DFT results

Task: estimate the HSE06@PBE result for a (110) slab of InGaAlP3 (No. 20) (5.3 Å thick).
Answer: ionization potential (IP) 5.0 eV

Task: estimate the LAK result for the (110) surface of zinc-blende GaN (F-43m) (8.0 Å film).
Answer: ionization potential (IP) 6.0 eV
As measured, GaN (P63mc) has an ionisation energy of 7.5 eV (p-type; sum of electron affinity and band gap).

Task: estimate the LAK result for a (010) slab of TiGeO4 (No. 65) (9.8 Å thick).
Answer: ionization potential (IP) 7.8 eV

Q: What does PBE give for a (10-10) slab of wurtzite gallium monophosphide (6.7 Å thick)?
A: The ionization potential (IP) is 5.3 eV.
When GaP (F-43m) is measured, the ionisation energy is 5.83 eV (photothreshold).

Q: What does PBEsol give for a (11-20) slab of InAlPSb (No. 156) (4.3 Å thick)?
A: The ionization potential (IP) is 5.4 eV.

Q: What does vdW-DF-cx give for the (100) surface of AuPS4 (I-4) (9.8 Å film)?
A: The ionization potential (IP) is 5.9 eV.

Q: What does HSE06@PBE give for a (010) slab of alpha-plumbous fluoride (No. 62) (3.9 Å thick)?
A: The ionization potential (IP) is 7.9 eV.

Task: estimate the PBE result for the (11-20) surface of rhombohedral CsGeBr3 (R3m) (4.0 Å film).
Answer: ionization potential (IP) 5.7 eV

Task: estimate the HSE06@PBE result for a (110) slab of chalcopyrite MgSnAs2 (4.3 Å thick).
Answer: ionization potential (IP) 5.8 eV

Q: What does HSEsol give for a (110) slab of sodium iodide (No. 225) (4.5 Å thick)?
A: The ionization potential (IP) is 6.5 eV.
Experimentally, NaI (Fm-3m) has an ionisation energy of 7.26 eV (photoelectric threshold).

Task: estimate the MS2 result for a free-standing 2D crystal of SnSb2Te4 (No. 166) (2L).
Answer: ionization potential (IP) 4.7 eV

Q: What does PBE0@PBE give for a free-standing 2D crystal of SnZnS2 (No. 160) (2L) (remark: doubtful)?
A: The ionization potential (IP) is 6.2 eV.

Q: What does PBE give for a (100) slab of In2GaSb3 (No. 119) (9.2 Å thick)?
A: The ionization potential (IP) is 4.5 eV.

Q: What does SCAN give for a sheet of BiSbSe2Te (R3m) (1 layer)?
A: The ionization potential (IP) is 5.8 eV.

Q: What does PBEsol give for a (11-20) slab of rhodium(III) fluoride (No. 167) (4.9 Å thick)?
A: The ionization potential (IP) is 7.0 eV.

Task: estimate the HSE06 result for a (0001) slab of ScInO3 (No. 148) (14.2 Å thick).
Answer: ionization potential (IP) 7.1 eV

Q: What does HSE03 give for a (010) slab of In3Al2PAs4 (No. 8) (8.4 Å thick)?
A: The ionization potential (IP) is 5.5 eV.

Task: estimate the r²SCAN+rVV10 result for a free-standing 2D crystal of W2S3Se (No. 8) (3L) (remark: doubtful).
Answer: ionization potential (IP) 5.7 eV

Q: What does LDA give for the (10-10) surface of wurtzite CdTe (P63mc) (3.9 Å film)?
A: The ionization potential (IP) is 5.5 eV.
When CdTe (F-43m) is measured, the ionisation energy is 5.72 eV.

Task: estimate the PBEsol result for a (11-20) slab of CuPt-ordered In2PAs (6.3 Å thick).
Answer: ionization potential (IP) 5.1 eV

Task: estimate the PBE+D3(BJ) result for a sheet of PbSnO2 (P4/nmm) (4 layers).
Answer: ionization potential (IP) 3.4 eV

Q: What does r2SCAN give for a free-standing 2D crystal of 2H-tungsten(IV) telluride (1L nanosheet)?
A: The ionization potential (IP) is 4.8 eV.

Q: What does PBEsol give for the (001) surface of SnZnSi2O6 (C2/c) (7.7 Å film)?
A: The ionization potential (IP) is 6.4 eV.

Q: What does PBE+D3(BJ) give for a free-standing 2D crystal of MnReS4 (No. 2) (2L) (remark: doubtful)?
A: The ionization potential (IP) is 5.7 eV.